DFT results

MS2 run on PrPt in Pnma finished: formation energy = -1.0 eV/atom; vs expt.: PrPt (Cmcm): formation enthalpy -206.9 kJ/mol, or -1.072 eV/atom (298 K, high temperature calorimetry)
r2SCAN run on rock-salt barium monoselenide finished: formation energy = -2.4 eV/atom; vs expt.: formation enthalpy -89 kcal/mol (298.15 K)
BEEF-vdW, with its ensemble's spread run on m-gallium monotelluride finished: formation energy = -0.4 eV/atom; vs expt.: formation enthalpy -78.8 kJ/mol (298 K, calorimetry)
r2SCAN+rVV10 run on hexagonal lanthanum tribromide finished: formation energy = -2.3 eV/atom; vs expt.: formation enthalpy -218.7 kcal/mol
vdW-DF2 run on HoCoO3 in Pnma finished: formation energy = -2.6 eV/atom
r2SCAN, corrected for spin-orbit coupling run on LuAu₂ in I4/mmm finished: formation energy = -0.9 eV/atom
revPBE run on BaGa4Se7 in Pc finished: formation energy = -0.9 eV/atom
PET-OMATPES (a learned potential that was trained on r2SCAN), at its own relaxed structure and not DFT's run on hexagonal dipalladium silicide finished: formation energy = -0.7 eV/atom; vs expt.: formation enthalpy -240.2 kJ/mol